{"compound": "hydroxylated (-111) surface of monoclinic ZrO2 with 4.5 bridging OH groups per nm²", "system": "surface Zr atom (bonded to 6 O, and to O of the adsorbate; 1.6 Å below the adsorbate-free surface's top heavy atom) beside reacted tBuCOOH (split into C5H9O2 (on Zr) and H (on O)), areal coverage of 0.75 per square nanometer", "method": "HSE06 ΔSCF on r2SCAN+rVV10 geometries", "remark": "its lab check passed, but had no case like this; other products may be lower; less sure for a transition metal in a compound", "Zr 3d5/2 CLS relative to the substrate component [eV]": -0.02}
{"compound": "amorphous SiO2 bearing 4.1 OH groups per square nanometer", "system": "Zr atom (in C4H12N2Zr; bonded to 2 N, and to 2 O of the surface) of the adsorbed product of the step O-H* + O-Zr(NMe2)3* → (O)2Zr(NMe2)2* + HNMe2 (earlier: Zr(NMe2)4 binds at O-H and loses NMe2 as HNMe2), areal coverage of 0.69 per square nanometer", "method": "PBEsol ΔSCF on r2SCAN+rVV10 geometries", "remark": "not checked against measurements; one small patch, and a learned potential made the glass; the surface is metastable, as it has a lower form; the product may have lower forms; less sure for a transition metal in a compound", "core-level Zr 3d5/2 binding-energy shift (relative to Zr bonded to 4 N in gaseous Zr(NMe2)4) [eV]": 1.52}